Within PBEsol, monoclinic europium(II) orthosilicate (space group C2/m) is found to have an energy to lift an f electron into the empty bands, in the Hubbard-I limit of 2.2 eV.

Within PBEsol, tetragonal SrEuSe2 (space group I4_1/amd) is found to have an energy to lift an f electron into the empty bands, in the Hubbard-I limit of 1.9 eV.

Within PBEsol, trigonal TmAgTe2 (space group P3m1) is found to have an energy to lift an f electron into the empty bands, in the Hubbard-I limit of 6.2 eV.

Sm3InN (space group Pm-3m) was studied in PBEsol, where its energy to lift an f electron into the empty bands, in the Hubbard-I limit equals 5.4 eV.